Pd3Bi2Se2 (space group C2/m), +0.75% uniaxial strain along [001] / r2SCAN meta-GGA / density of states within about 0.4 eV of the Fermi energy 0.307 states/eV per atom / strain-induced change in total energy 0.217 meV per atom / uniaxial normal stress (compression negative) 0.391 GPa
Pd₃In₇ (space group Im3̄m), +1.2% [001] uniaxial strain / TM (remark: doubtful) / density of states within about 0.4 eV of the Fermi energy 0.294 states/eV per atom
TaNbZr₂Ti₄As₄ (space group Amm2) / DFT-LDA / density of states within about 0.4 eV of the Fermi energy 0.691 states/eV per atom
Sc₅Ge₃ (space group P6₃/mcm), under biaxial strain of +3% in the (0001) plane, other dimensions fixed / DFT (PBEsol) (remark: doubtful: the average over energy may be far from the value at the Fermi level itself, and can even change the other way) / density of states within about 0.4 eV of the Fermi energy 0.753 states/eV per atom
CaTiIrAl (space group P4₂22) / optB88-vdW (remark: doubtful) / density of states within about 0.4 eV of the Fermi energy 0.485 states/eV per atom
Ge₃Si₂C (space group P3m1), +1% equibiaxial strain in (101̄0) / r2SCAN meta-GGA / density of states within about 0.4 eV of the Fermi energy 0.112 states/eV per atom / strain-induced change in total energy 2.426 meV per atom / ⟨σ∥⟩ (tension positive) 2.161 GPa
Ni₅AgCu₄In₂ (space group Cm) / SOGGA / density of states within about 0.4 eV of the Fermi energy 0.560 states/eV per atom
Au3NbTe4 (space group Ima2) / r2SCAN meta-GGA / density of states within about 0.4 eV of the Fermi energy 0.451 states/eV per atom / energy difference ΔE with respect to the P4̄3m ordered configuration 195.4 meV per atom